Calculated properties

compound  symmetry  system  functional  result  lab value
HfTe2  R-3m  -  optB86b-vdW  volume 31 Å³ per atom  -
InZr3  #194  -  mBEEF  density of states within about 0.2 eV of the Fermi level 0.929 states/eV per atom  -
PtS2  R-3m  -3.6% biaxial strain in the (0001) plane  evGW0@r²SCAN  calculated band gap 1.5 eV  unstrained PtS2 (P-3m1): band gap 0.95 eV
S3TeZn4  #160  -4.5% strain applied along the [0001] axis  Stillinger-Weber (force field)  energy relative to the unstrained cell 15.16 meV/atom; uniaxial stress, positive in tension -4.941 GPa  -